Computed values

1. β-trisilicon tetranitride (No. 176), Sb-for-Si substitution (SbSi), total spin moment of 0 μB in the -1 charge state and 1 μB in the -2 charge state: HISS (remark: it has rearranged away from the named sites) generalised configuration coordinate offset ΔQ between the -1 and -2 charge states 2.63 amu^½ Å, largest single-atom relaxation between charge states -1 and -2 0.21 Å
2. alpha-quartz silicon(IV) oxide, Hf–vacancy complex (HfSi–VO), total spin moment of 0 μB in the 0 charge state and 1 μB in the -1 charge state: HISS (remark: the same atoms are lower as another defect) generalised configuration coordinate offset ΔQ between the 0 and -1 charge states 2.30 amu^½ Å, largest single-atom relaxation between charge states 0 and -1 0.19 Å
3. ZB gallium monoarsenide, P-for-Ga substitution (PGa), total spin moment of 0 μB in the +2 charge state and 1 μB in the +1 charge state: HISS generalised configuration coordinate offset ΔQ between the +2 and +1 charge states 2.21 amu^½ Å, largest single-atom relaxation between charge states +2 and +1 0.11 Å
4. diamond cubic Si (Fd-3m), vacancy of Si, net spin 1 μB at charge +1 and 0 μB at charge 0: HSE (remark: the spin is unsure; may be wrong, to judge by measurements) generalised configuration coordinate offset ΔQ between the +1 and 0 charge states 5.78 amu^½ Å, largest single-atom relaxation between charge states +1 and 0 0.44 Å
5. hexagonal gallium mononitride, Ti-for-Ga substitution (TiGa), total spin moment of 0 μB in the +1 charge state and 1 μB in the 0 charge state: r²SCAN (remark: one charge would lose its carrier to a band) generalised configuration coordinate offset ΔQ between the +1 and 0 charge states 1.10 amu^½ Å, largest single-atom relaxation between charge states +1 and 0 0.10 Å
6. H_i near the SiO2/Si0.5Ge0.5(001) interface, Si0.5Ge0.5 strained to Si, z = 8.4 Å into Si0.5Ge0.5 from interface 1, at charge +1 1 Ge and 1 Si neighbours, at charge -1 1 Si neighbours: HSE (remark: one site in one model; one charge is only metastable; this method missed its lab check; includes rebonding) mass-weighted structural difference between the equilibrium geometries in charge states 0 and -1 6.9 amu^½ Å
7. interstitial H in the HfO2/Si(001) interface region, depth 3.7 Å in Si at interface 1 (top (001) Si face against HfO2), bonded to 2 Si in charge state +1 and to 1 Si in charge state -1: HSE (remark: one site in one model; its depth differs with its charge; this method missed its lab check; includes rebonding) mass-weighted structural difference between the equilibrium geometries in charge states +1 and -1 6.9 amu^½ Å
8. interstitial H near the orthorhombic Hf0.5Zr0.5O2(100)/amorphous SiO2 interface, distance to interface 2 = 2.7 Å, in a-SiO2, CN(O) = 1 at q = +1, CN(Si) = 1 and CN(Zr) = 1 at q = -1: HSE (remark: one site in one model; one charge is only metastable; this method missed its lab check; includes rebonding) mass-weighted structural difference between the equilibrium geometries in charge states +1 and 0 8.8 amu^½ Å
9. monoclinic hafnium(IV) oxide (No. 14), Ti-for-Hf substitution (TiHf), total spin moment of 1 μB in the -1 charge state and 2 μB in the -2 charge state: DD-r2SCAN generalised configuration coordinate offset ΔQ between the -1 and -2 charge states 1.45 amu^½ Å, largest single-atom relaxation between charge states -1 and -2 0.11 Å
10. CuAu-I ordered InGaAs2, Pt-for-Ga substitution (PtGa), total spin moment of 0 μB in the +1 charge state and 1 μB in the 0 charge state: r²SCAN (remark: the spin is unsure) generalised configuration coordinate offset ΔQ between the +1 and 0 charge states 1.53 amu^½ Å, largest single-atom relaxation between charge states +1 and 0 0.06 Å
11. O-vacancy center near the interface of a nitrided SiO2 gate dielectric on polar-oriented 4H-SiC, d = 4.6 Å into a-SiO2 from interface #1, 4H-SiC(0001) (Si face)/SiO2 (nitrided), site CN = 2 (Si): HSE (remark: one site in one model; this method missed its lab check; includes rebonding) mass-weighted structural difference between the equilibrium geometries in charge states +2 and 0 17.0 amu^½ Å
12. 4H-carborundum, F-for-C substitution (FC), at the k site of the C sublattice, magnetization 1 μB (charge state 0) and 0 μB (charge state -1), metastable geometry in charge state -1: r²SCAN (remark: one charge would lose its carrier to a band) generalised configuration coordinate offset ΔQ between the 0 and -1 charge states 1.18 amu^½ Å, largest single-atom relaxation between charge states 0 and -1 0.17 Å
13. periclase (magnesium monoxide), P-for-O substitution (PO), total spin moment of 1 μB in the +2 charge state and 2 μB in the +1 charge state: HISS (remark: one charge is never the lowest (negative U)) generalised configuration coordinate offset ΔQ between the +2 and +1 charge states 5.07 amu^½ Å, largest single-atom relaxation between charge states +2 and +1 0.77 Å
14. alpha-aluminum(III) oxide (No. 167), Rh-for-Al substitution (RhAl), total spin moment of 2 μB in the -2 charge state and 1 μB in the -3 charge state: r²SCAN (remark: one charge is never the lowest (negative U)) generalised configuration coordinate offset ΔQ between the -2 and -3 charge states 7.85 amu^½ Å, largest single-atom relaxation between charge states -2 and -3 0.85 Å
15. V_O defect in the interface region of Si2N2O on Si(001), 2.3 Å deep in the a-Si2N2O layer measured from interface 2, bonded to 2 Si: HSE (remark: one site in one model; one charge is only metastable; includes a wider rearrangement of the stack; this method missed its lab check; includes rebonding) mass-weighted structural difference between the equilibrium geometries in charge states +2 and +1 4.6 amu^½ Å
16. an O vacancy near the interface of amorphous Al2O3 on amorphous InGaZnO4, 2.0 Å into the amorphous Al2O3 from interface 2, at a site bonded to 2 Al: HSE (remark: one site in one model; one charge is only metastable; not converged with the cell's size; a lower structure may be missing; this method missed its lab check; includes rebonding) mass-weighted structural difference between the equilibrium geometries in charge states +2 and 0 18.3 amu^½ Å
17. zircon-type hafnium(IV) silicate, P-for-Si substitution (PSi), total spin moment of 1 μB in the -2 charge state and 0 μB in the -3 charge state: HSE (remark: one charge is never the lowest (negative U); it has rearranged away from the named sites) generalised configuration coordinate offset ΔQ between the -2 and -3 charge states 9.20 amu^½ Å, largest single-atom relaxation between charge states -2 and -3 1.08 Å
18. N vacancy near the Si3N4/polar-GaN interfaces, in GaN, 3.3 Å from interface 2 (GaN (000-1), N face, against Si3N4), 4 Ga neighbours: HSE (remark: one site in one model; this method missed its lab check) mass-weighted structural difference between the equilibrium geometries in charge states +3 and +1 7.3 amu^½ Å
19. wurtzite aluminium nitride, Ni-for-Al substitution (NiAl), total spin moment of 2 μB in the -1 charge state and 1 μB in the -2 charge state: DD-r2SCAN generalised configuration coordinate offset ΔQ between the -1 and -2 charge states 1.16 amu^½ Å, largest single-atom relaxation between charge states -1 and -2 0.13 Å
20. monoclinic zirconium(IV) oxide (No. 14), Te-for-O substitution (TeO), O site type: 3 × Zr at mean 2.09 Å, spin polarization 1 μB at q = +3 and 0 μB at q = +2, metastable minimum used for q = +3: r²SCAN (remark: it has rearranged away from the named sites; one charge is never the lowest (negative U)) generalised configuration coordinate offset ΔQ between the +3 and +2 charge states 2.08 amu^½ Å, largest single-atom relaxation between charge states +3 and +2 0.16 Å
21. β-gallium sesquioxide, Te-for-O substitution (TeO), O site type: 4 × Ga at mean 2.01 Å, spin polarization 0 μB at q = +6 and 1 μB at q = +5, metastable minimum used for q = +5: DD-r2SCAN (remark: it has rearranged away from the named sites; the same atoms are lower as another defect; one charge is never the lowest (negative U); an unsure charge correction) generalised configuration coordinate offset ΔQ between the +6 and +5 charge states 4.90 amu^½ Å, largest single-atom relaxation between charge states +6 and +5 0.64 Å
22. O_i point defect near the interface of a-Al2O3 on a-InGa3Zn2O8, 0.9 Å into the amorphous InGa3Zn2O8 from interface 2, bonded to 1 Al + 1 Ga + 1 O at charge +2, bonded to 1 Ga + 1 In + 1 Zn at charge -2: HSE (remark: one site in one model; includes a wider rearrangement of the stack; the defect moves or rebonds away from this site; not converged with the cell's size; its depth differs with its charge; this method missed its lab check; includes rebonding) mass-weighted structural difference between the equilibrium geometries in charge states 0 and -2 27.2 amu^½ Å